DFT results

Q: What does PBEsol+SOC give for Sn2Zn2Ba in P4/nmm, No. 129?
A: The a-axis plasma energy is 5.3 eV and the plasma frequency ω_p along c is 2.0 eV.

Q: What does HSE06+SOC give for holes in BaSrO2 in P4/mmm?
A: The Seebeck coefficient (1e+18 cm⁻³ doping, 300 K) is 568 μV K⁻¹, the Seebeck coefficient (1e+19 cm⁻³ doping, 300 K) is 372 μV K⁻¹, the Seebeck coefficient (1e+20 cm⁻³ doping, 300 K) is 191 μV K⁻¹ and the Seebeck coefficient (1e+21 cm⁻³ doping, 300 K) is 73 μV K⁻¹.

Q: What does r2SCAN meta-GGA give for In3Zr in I4/mmm, No. 139?
A: The avg. on-site spring constant k of Zr is 126 N/m and the avg. on-site spring constant k of In is 87 N/m.

Task: estimate the r2SCAN+rVV10 result for LaCsS2 in R-3m, No. 166 (absolute temperature 300 K).
Answer: a-axis lattice thermal conductivity of a single 100 nm grain 2.7 W/(m K), lattice thermal conductivity κ_L of an individual 100 nm crystallite along the b axis 2.7 W/(m K) and lattice thermal conductivity κ_L of an individual 100 nm crystallite along the c axis 1.5 W/(m K)